DFT results

formula  system  functional  remark  lowest barrier for a single hop [eV]  E_sol at the saddle point of the easiest hop, referenced to bulk Si [eV]
Si interstitial in a-Ta75Si25  relaxed from the largest voids, mean over sites  RPBE on r²SCAN geometries  the same calculation in r2SCAN missed its lab check; a learned potential made the glass; single hops understate the barrier to diffusion  0.94  0.98